DFT results

Compound, Space group, Case, Theory, Result
Bi2YInO6, Pc, -, TPSSh, onset of strong absorption (10 per μm) 4.111 eV; reflectance at 589 nm 16.07 %; refractive index at 589 nm 2.338; extinction coefficient at 589 nm 0.000; refractive index at 193 nm 2.280; extinction coefficient at 193 nm 1.394
CdZn5S4Se2, Pm, -, RS-DDH, theoretical widest gap near the Fermi level 2.821 eV; theoretical gap between filled and empty levels 2.821 eV
ScFeIn₅, Pmmm, "Ru-on-Fe substitution, 1 out of 4", HISS, density of states within about 0.4 eV of the Fermi level 0.302 states/eV per atom; spin polarisation near the Fermi level -9.36 %; net spin moment of the cell 3.702 μB; largest spin moment on one atom 3.007 μB
Zr₃CoBi(0 1 0) slab, P2₁/m, t_film = 7.9 Å, r2SCAN meta-GGA, density of states within about 0.2 eV of the Fermi level 0.884 states/eV per atom
Zr5Ru6Al, Immm, "neutral Zr vacancy (site 1 of 3), 24-atom cell", r2SCAN meta-GGA, mean outward shift of the defect site's first shell of neighbours 0.025 Å; largest shift of a host atom 0.145 Å
Pt₄CuGa(1 0 0) slab, C2/m, t_film = 16.5 Å, optPBE-vdW, work function 5.75 eV
NiAl₂, Immm, -, HSE06 hybrid DFT, density of states within about 0.2 eV of the Fermi level 0.205 states/eV per atom; mean Fermi velocity 9.720 10⁵ m/s
Mg₄Au₃Cu, R-3m, "Pd-on-Au substitution (14-fold site), 1 out of 12", r2SCAN meta-GGA, lattice constant a 4.561 Å; lattice constant c 22.44 Å; mean distance from the doped site to its 14 nearest neighbours 2.955 Å; change in volume per atom -0.682 %